Simulation summary

Ge2LaMg [#62] by r²SCAN -> imaginary part of the interband dielectric function at 3 eV 20, imaginary part of the interband dielectric function at 5 eV 8.0
In4Mg5Sn [#123] by r²SCAN -> imaginary part of the interband dielectric function at 3 eV 7.2, imaginary part of the interband dielectric function at 5 eV 1.4
Sc2ZrGa [P4/mmm] by r²SCAN -> imaginary part of the interband dielectric function at 3 eV 15, imaginary part of the interband dielectric function at 5 eV 7.1
Ca2Ga3Rh4Sn [#115] by r²SCAN -> imaginary part of the interband dielectric function at 0.5 eV 88, imaginary part of the interband dielectric function at 0.75 eV 49, imaginary part of the interband dielectric function at 1 eV 33, imaginary part of the interband dielectric function at 1.25 eV 29, imaginary part of the interband dielectric function at 1.5 eV 24, imaginary part of the interband dielectric function at 2 eV 17